Computed values

formula  symmetry  case  functional  remark  formation energy E<sub>f</sub> [eV]
Cd<sub>5</sub>HgSe<sub>4</sub>Te<sub>2</sub>  Cm  neutral selenium monovacancy (site 1 of 4), 36-atom supercell, elemental reference states  PET-OMAD-S (machine-learned potential)  -  2.45
CaYNi2As2  P63/mmc  neutral Y vacancy, 36-atom cell, from the pure elements  PET-OMat-S (machine-learned potential)  -  4.37
Ga<sub>2</sub>SbY  P4/mmm  neutral yttrium monovacancy, 32-atom supercell, elemental reference states  SevenNet-0 (machine-learned potential)  -  2.29
O<sub>6</sub>Rh<sub>2</sub>Sr  P-31m  neutral oxygen monovacancy, 27-atom supercell, elemental reference states  WC  doubtful: it includes the strain energy of another functional's geometry  2.01
Co<sub>3</sub>Ga<sub>2</sub>Gd  P6/mmm  neutral gallium monovacancy, 36-atom supercell, elemental reference states  MACE-MPA-0 (machine-learned potential)  -  2.58
Ga6P3As2Sb  Pmm2  neutral P vacancy (site 3 of 3), 24-atom cell, from the pure elements  SCAN+rVV10  doubtful: it includes the strain energy of another functional's geometry  2.88
ordered MoSe<sub>1.5</sub>Te<sub>0.5</sub>  R3m  neutral selenium monovacancy (site 3 of 3), 24-atom supercell, elemental reference states  rev-vdW-DF2  -  3.26
Ag<sub>2</sub>SeSrTe  P3m1  neutral selenium on the silver site (next to 3 Ag, 3 Se and 1 Te), 30-atom supercell, elemental reference states  DFT-LDA  doubtful: it includes the strain energy of another functional's geometry  0.79
Ga<sub>3</sub>In<sub>5</sub>Se<sub>5</sub>Te<sub>3</sub>  P1  neutral selenium monovacancy (site 1 of 5), 32-atom supercell, elemental reference states  r²SCAN+D3(BJ)  -  2.65
AlAs<sub>2</sub>In<sub>3</sub>Sb<sub>2</sub>  Fmm2  neutral indium monovacancy (site 2 of 2), 32-atom supercell, elemental reference states  DFT (PBEsol)  -  2.44
Co<sub>2</sub>Fe<sub>2</sub>Ni<sub>3</sub>Pt  Pmm2  neutral oxygen interstitial, 32-atom supercell, elemental reference states  r²SCAN+rVV10  -  -0.40
MoTa<sub>3</sub>  P4/nmm  neutral tantalum monovacancy (next to 4 Mo and 10 Ta), 32-site supercell, μ_Ta at the Ta-rich limit  r2SCAN meta-GGA  -  4.17
Co<sub>2</sub>Rh  Fd-3m  neutral cobalt monovacancy, 24-site supercell, μ_Co at the Co-rich limit  HSE06 hybrid DFT  doubtful: it includes the strain energy of another functional's geometry  1.33
AlGe<sub>7</sub>Hf<sub>4</sub>  C2  neutral germanium on the aluminum site, 48-atom supercell, elemental reference states  MS-PBEl  doubtful: it includes the strain energy of another functional's geometry  0.16
AlCu<sub>2</sub>Pt<sub>4</sub>Ru  P4/mmm  neutral copper monovacancy (next to 4 Al and 8 Pt), 32-atom supercell, elemental reference states  HSE06 hybrid DFT  doubtful: it includes the strain energy of another functional's geometry  1.00
Cu<sub>3</sub>SbTe<sub>4</sub>  I-42m  neutral copper monovacancy (site 1 of 2), 40-atom supercell, elemental reference states  r²SCAN+SOC  doubtful: it includes the strain energy of another functional's geometry  0.31